| Crystal | Space group | System | Method | Lowest direct E_g^QP (G0W0 from r2SCAN) [eV] | Minimum direct gap minus fundamental gap from G0W0 on top of r2SCAN [eV] | experiment |
|---|---|---|---|---|---|---|
| ordered SnSe0.5S0.5 | Pmc2_1, no. 26 | - | G₀W₀@r2SCAN | 1.60 | 0.48 | - |
| BaBeSi2O6 | P21 | start: r²SCAN | G₀W₀@r2SCAN | 8.42 | 0.00 | - |
| MgC2O4 | P2_1/c, no. 14 | - | G₀W₀@r2SCAN | 7.08 | 0.00 | - |
| TaO2F | P4/mmm, no. 123 | start: r²SCAN | G₀W₀@r2SCAN | 4.64 | 1.03 | TaO2F (Pm-3m): optical gap 4.1 eV (powder, diffuse reflectance) |
| Ruddlesden-Popper Ba2PbO4 | I4/mmm, no. 139 | start: r²SCAN | G₀W₀@r2SCAN | 3.34 | 0.63 | - |
| LiZrPtGa | F-43m | start: r²SCAN | G₀W₀@r2SCAN | 2.13 | 0.44 | - |
| BPO4 | P2/c, no. 13 | - | G₀W₀@r2SCAN | 11.09 | 0.08 | - |
| BaAuTeF | Cmme, no. 67 | start: r²SCAN | G₀W₀@r2SCAN | 2.76 | 0.01 | - |
| Na2S | Pmm2, no. 25 | start: r²SCAN | G₀W₀@r2SCAN | 3.23 | 0.00 | - |
| CsLi2TaS4 | Ama2, no. 40 | start: r²SCAN | G₀W₀@r2SCAN | 4.93 | 0.11 | - |
| RbInH2 | Cmcm, no. 63 | start: r²SCAN | G₀W₀@r2SCAN | 1.99 | 0.02 | - |
| Li2InAlS4 | I-4, no. 82 | start: r²SCAN | G₀W₀@r2SCAN | 4.80 | 0.00 | - |
| CdS2O7 | P21/c | start: r²SCAN | G₀W₀@r2SCAN | 7.92 | 0.00 | - |
| Cd3BeS4 | P6_3mc, no. 186 | start: r²SCAN | G₀W₀@r2SCAN | 3.07 | 0.00 | - |
| ordered ZrI0.5Br1.5 | P2_1/m, no. 11 | start: r²SCAN | G₀W₀@r2SCAN | 0.99 | 0.03 | - |
| BaMgB2O5 | C2, no. 5 | - | G₀W₀@r2SCAN | 7.81 | 0.39 | - |